H-covered Si(111) with one adatom bound to each topmost Si, etch step (*Si)SiF3 + HF(g) + H2O(g) → *SiH + H2O(g) + SiF4(g) (HF breaking the last Si-Si back bond, with H2O as the proton's relay), simulation box with 1.15 nm² in-plane area; transition-state theory on HSE06-D3(BJ)//r2SCAN+rVV10 with a ωB97M-V cluster correction (remark: r2SCAN+rVV10 missed its lab check on barriers; a lower path may exist); log10 of the rate constant of crossing the barrier in s⁻¹ (from the adsorbed state, 25 °C) -16.5; log10 of the rate constant of crossing the barrier in s⁻¹ (from the adsorbed state, 250 °C) -4.9; log10 of the rate constant of crossing the barrier in s⁻¹ (from the adsorbed state, 600 °C) 1.2
α-cristobalite SiO2(101) with 4.9 single silanols per nm², reaction Sn-O-H* + Hf(NMe2)4 → Sn-O-Hf(NMe2)3* + HNMe2 (next cycle's ligand exchange; following O-H* + SnCl4 → O-SnCl3* + HCl and then O-SnCl3* + H2O → O-SnCl2(OH)* + HCl and then O-SnCl2(OH)* + H2O → O-SnCl(OH)2* + HCl and then O-SnCl(OH)2* + H2O → O-Sn(OH)3* + HCl; the grafted Sn is bonded to one O and one OH of the surface), 1.63 nm² cell; transition-state theory on r2SCAN+rVV10 (remark: this method missed its lab check on barriers; a lower path may exist; other bonds change too; the products lie above the transition state); log10 of the rate constant of crossing the barrier in s⁻¹ (from the adsorbed state, 100 °C) 9.7; log10 of the rate constant of crossing the barrier in s⁻¹ (from the adsorbed state, 200 °C) 10.4; log10 of the rate constant of crossing the barrier in s⁻¹ (from the adsorbed state, 300 °C) 10.8; log10 of the rate constant of crossing the barrier in s⁻¹ (from the adsorbed state, 400 °C) 11.1